DFT results

formula; symmetry; case; theory; remark; calculated bandgap energy [eV]; expt.
rhombohedral AuRh3La2; R-3m; -; DFT-PBEsol; -; 0.00; -
SnZnS2; P3m1; -; DFT-HSE06; -; 1.59; -
trigonal Ti2SiO6; P-31m; -; M08-SO; -; 6.04; -
orthorhombic Al2In3P3As2; Imm2; -; r²SCANh; -; 1.75; -
triclinic CaC2N2SeS; P-1; -; DFT-r2SCAN; doubtful: it relaxed to a cell whose proportions differ from the given one's by over 8%; 3.50; -
tetragonal Rh2Hf2AsP; P-4m2; -; HLE16; -; 0.82; -
trigonal Al2LaSi2; P-3m1; +3% biaxial strain in the (0001) plane, other dimensions held; HISS; -; 0.00; -
orthorhombic SnInAg; Pmc2_1; -; HISS; -; 0.00; -
GeSb2Se4; R-3m; -; rVV10; doubtful: the gap is so narrow that the bands may be crossed or inverted; 0.04; -
F; R-3m; -; HSE06+D3; doubtful: two programs disagree under rVV10; 6.06; -
tetragonal Ag2Cu4La; I4/mmm; -; DFT-HSE06; -; 0.00; -
hexagonal Al3Pt; P6_3/mmc; -; DFT-HSE06; -; 0.00; -
cubic AlCu; Pm-3m; -; DFT-PBEsol; -; 0.00; AlCu (body-centered orthorhombic): band gap = 0 eV (metallic, no gap)
tetragonal ordered Mg0.75Zn0.25O; P4/mmm; -1.5% uniaxial strain along [100]; DFT-HSE06; -; 4.50; -
SrAg2P2; I4/mmm; on the lattice of SrPd2P2; SOGGA; -; 0.00; -
alpha-bismuth(III) telluride; -; at 1.5 GPa; M06-2X; -; 3.13; Bi2Te3 (rhombohedral, R-3m) at ambient pressure: band gap = 0.14 eV